Computed values

| Compound | Space group | System | Theory | Remark | Result |
|---|---|---|---|---|---|
| reaction step from N(CH3)2* and HCOOH* to HN(CH3)2* and HCOO* on the Mo(110) facet | - | - | harmonic transition-state theory on RPBE//rev-vdW-DF2 | - | log10 of the forward rate constant in s⁻¹ (200 °C, per site at unit coverages) 7.1; log10 of the forward rate constant in s⁻¹ (300 °C, per site at unit coverages) 8.2; log10 of the forward rate constant in s⁻¹ (400 °C, per site at unit coverages) 8.9; log10 of the backward rate constant in s⁻¹ (300 °C, per site at unit coverages) 3.3 |
| F on O's site in amorphous Ga-Zn oxide (Ga:Zn = 1:2) | - | at an O site originally bonded to Ga at 1.82 Å, Zn at 1.92 Å, Zn at 1.99 Å | HISS | a learned potential made the glass; not checked against measurements; one site in one model | reaction energy of filling the O vacancy (negative if favourable) (from ½F2, charge 0 when empty and +1 when filled, Fermi level at the conduction band minimum) -4.44 eV; reaction energy of filling the O vacancy (negative if favourable) (from ½F2, charge +2 when empty and +1 when filled, Fermi level at the conduction band minimum) -6.38 eV |
| amorphous SiO2 surface with an OH density of 4.1 nm⁻² | - | reaction O-H* + O-BCl2* → (O)2BCl* + HCl (later ligand exchange; following O-H* + BCl3 → O-BCl2* + HCl; the grafted B is bonded to one O and one OH of the surface), 1.45 nm² supercell | transition-state theory on ωB97M-V//r2SCAN+rVV10 | r2SCAN+rVV10 missed its lab check on barriers; one patch of a glass that a learned potential made | log10 of the rate constant of crossing the barrier in s⁻¹ (100 °C) 5.0; log10 of the rate constant of crossing the barrier in s⁻¹ (200 °C) 6.7; log10 of the rate constant of crossing the barrier in s⁻¹ (300 °C) 7.7; log10 of the rate constant of crossing the barrier in s⁻¹ (400 °C) 8.5 |
| Cp-covered Ru(10-15) | - | supercell area of 1.69 nm² | rev-vdW-DF2 | - | work function (0.6 per nm²) 4.48 eV; mean Bader charge per adsorbate (0.6 per nm²) -0.35 e; work function (1.2 per nm²) 4.20 eV; mean Bader charge per adsorbate (1.2 per nm²) -0.33 e; work function (1.8 per nm²) 3.99 eV; mean Bader charge per adsorbate (1.8 per nm²) -0.37 e |
| near-interface Ge dangling bond with three Ge back-bonds at GeO2/Ge(001) | - | 1.5 Å into the Ge from interface 2, total charge 0, reaction: Ge-H → bare Ge + H on a nearby anion | HISS + transition-state theory with a kT/h prefactor | one path at one site in one model; not checked against measurements | log10 of the zero-point-corrected forward rate per second (at 125 °C) 2.9; log10 of the zero-point-corrected forward rate per second (at 400 °C) 7.2 |
| Ta(NH3)F* → TaF* + NH3* on TaN(10-11) (ε phase, N-term.) | - | - | RPBE//rev-vdW-DF2 | the barrier may be too low, as DFT didn't follow the whole path; the saddle is mainly another motion than the bond's breaking | activation barrier from the adsorbed reactant 0.42 eV |
| AlSb | F-43m | As on Al's site | DD-RSH-CAM | - | distance from the As atom to its nearest neighbour, Sb (charge -2) 2.68 Å; displacement of the As atom from the lattice site (charge -2) 1.17 Å |
| free-standing (100) slab of tetragonal (P42/nmc) HfO2 with 6 cation layers | - | Miller indices referred to a 3.6 × 3.6 × 5.2 Å cell, clean surface | r2SCAN+rVV10 | not checked against measurements; the film left that phase as it relaxed, and what it became depends on the search | excess energy per surface area (mean of both faces, relative to the crystal) 1.599 J/m²; energy relative to the bulk monoclinic (P21/c) phase 739.6 meV per cation; magnitude of the difference between its faces' vacuum levels 0.00 eV |